formula & space group & method & calculated VBM–CBM gap [eV] \\
\hline
CsMnInCl$_6$ & P312 & r2SCAN+U+rVV10 & 3.4 \\
K₂NaCo(NO₂)₆ & Fm3̄ & hybrid DFT (HSE06) & 4.4 \\
CoNi$_2$Cu & R3m & hybrid DFT (HSE06) & 0.0 \\
CrAm$_3$N$_5$ & I4/mcm & DFT (r2SCAN) & 0.0 \\